DFT results

When IrCdNa2Cl8 in P2/m is calculated with r2SCAN+rVV10 shifted to the HSE06 gap, the computed optical absorption onset relative to E_g is 0.09 eV, the direct-transition absorption onset at α = 10 × 10⁴ cm⁻¹ is 1.88 eV, the direct absorption coefficient at 589 nm is 6.3 per μm and the maximum theoretical PV efficiency for a 0.5-micrometer-thick absorber (direct absorption only) is 30.0 %. When UPa3Rb3N8 in R-3m is calculated with HSE06, the computed minimum direct band gap is 3.12 eV, the computed band gap including spin-orbit coupling is 2.57 eV and the computed E_g^dir (with SOC) is 2.63 eV. We ran r²SCAN on Sr3Ga3Ge2TaO14 in P321 and found that its electron density-of-states effective mass is 0.47 m_0, its N_C (300 K) is 8.1e+18 per cm³, its E_CB2 − E_CB1 is 0.87 eV, its hole mass is 5.0 m_0, its hole density-of-states effective mass is 10 m_0 and its hole effective density of states (Nv) at 300 K is 8.1e+20 per cm³. When YCrO3 in Pnma is calculated with r2SCAN+U, the 4d-projected electron count per Y site in the occupied bands is 1.2, the VBM-referenced center of mass of the occupied Y 4d partial DOS is -3.75 eV, the 3d-projected electron count per Cr site in the occupied bands is 4.1, the VBM-referenced center of mass of the occupied Cr 3d partial DOS is -2.29 eV, the 2p-projected electron count per O site in the occupied bands is 5.0 and the VBM-referenced center of mass of the occupied O 2p partial DOS is -3.27 eV. We ran r²SCAN on RbPt3 in Pmmn and found that its lightness (L*) is 80, its a* value is -1, its b* value is 1 and its C* value in CIELAB color space is 2. We ran r2SCAN+U on VNbRa2O6 in I4/mmm and found that its principal component of the electric field gradient at the vanadium site is -6.77 ×10²¹ V/m², its V-site field-gradient asymmetry parameter is 0.00, its V quadrupolar coupling constant C_Q (absolute value) is 8.51 MHz and its highest ν_NQR(V) is 1.82 MHz. When GaScLa in Cmcm is calculated with r²SCAN, the 4s-projected electron count per Ga site in the occupied bands is 1.3, the Ga 4s-band center vs. E_F (occupied states) is -5.79 eV, the 4p-projected electron count per Ga site in the occupied bands is 2.6 and the Ga 4p-band center vs. E_F (occupied states) is -1.17 eV. We ran r2SCAN+rVV10 on RbPSe2S in Immm and found that its mean atomic volume is 29.1 Å³ per atom.